Computed values

Within optB88-vdW//rev-vdW-DF2, the reaction chd* → cyclo[CH2CHCHCHCHCH]* + H* on Mo(110) precovered with 1.7 PhEt per nm² (1.75 nm² cell, PhEt: ethylbenzene, chd: 1,3-cyclohexadiene) (remark: the same calculation in rev-vdW-DF2 missed its lab check on clean surfaces' barriers; the layer rearranges into a higher form than its reference, and a lower one may exist; the search may have missed a lower arrangement of the layer; the clean surface's cell may differ in width) is found to have a ΔETS relative to the clean surface (gas-phase reference for both) of 0.38 eV.
Rh(CH2CHCH2)3(a) → Rh(CH2CHCH2)2(a) + CH2CHCH2(a) on Rh(211) precovered with 7.3 × 10¹⁴ CO/cm² (1.78 nm² cell) was studied in rev-vdW-DF2 (remark: this method missed its lab check on clean surfaces' barriers; it binds differently on the clean surface; the clean surface's value is doubtful), where its ΔETS relative to the clean surface (gas-phase reference for both) equals 1.59 eV.